DFT results

1. cyclo[C(CH2CH3)CH(O)CHCHCHCH] adsorbed on Ru(10-11): r2SCAN+rVV10//rev-vdW-DF2 (remark: the same calculation in rev-vdW-DF2 missed its lab check) formation energy (against CH4(g), H2O(g) and H2(g)) 5.88 eV
2. SiClF2 adsorbed on Si-terminated ZrSi2(021) (axes c < a < b): optB88-vdW//rev-vdW-DF2 (remark: the same calculation in rev-vdW-DF2 missed its lab check) formation energy (against HF(g), SiH4(g), HCl(g) and H2(g)) -4.44 eV
3. CHCH(C)O adsorbed on Rh(211): RPBE//rev-vdW-DF2 (remark: the same calculation in rev-vdW-DF2 missed its lab check) formation energy (against CH4(g), H2O(g) and H2(g)) 5.36 eV
4. Al/Ni-terminated NiAl(110) with adsorbed NiI: r2SCAN+rVV10//rev-vdW-DF2 (remark: the same calculation in rev-vdW-DF2 missed its lab check) formation energy (against Ni(s), HI(g) and H2(g)) -0.77 eV
5. O-site F dopant in a-InGaZnO₄ (270 K/ps quench), fourfold oxygen site, bonds before substitution 1.89, 1.95 and 2.10 Å to Zn and 2.17 Å to In, ε_F at the CBM, ½F₂ and ½O₂ as references: r²SCAN (remark: a learned potential made the glass; not checked against measurements; one site in one model) formation energy (charge +1) -0.72 eV
6. H interstitial near the Al₂O₃/Al₀.₂₅Ga₀.₇₅N(0001) interface, 3.8 Å into the amorphous Al2O3 from interface 1, the Ga face, (0001), of Al0.25Ga0.75N against Al2O3, bonded to 1 O at charge +1, bonded to 2 Al at charge -1, Fermi level at the VBM of Al0.25Ga0.75N, against H2 molecules: HSE (remark: one site in one model; not checked against measurements) formation energy (charge 0) 2.29 eV, formation energy (charge -1) 3.71 eV
7. Al/Rh-terminated RhAl(110) with adsorbed AlClI: optB88-vdW//rev-vdW-DF2 (remark: the same calculation in rev-vdW-DF2 missed its lab check; a pose with a barely broken bond is lower; some starts fell apart, so it may be short-lived) formation energy (against Al(s), HCl(g), HI(g) and H2(g)) -4.17 eV
8. an interstitial N2 molecule in amorphous In-Ga oxide (In:Ga = 1:5), at a site beside a void where it rests at charge 0 as an N2 molecule, with N bonded to no metal, and N bonded to no metal, Fermi level at the conduction band minimum, against N2 gas: HISS (remark: a learned potential made the glass; not checked against measurements; without dispersion; one site in one model) formation energy (charge 0) 0.76 eV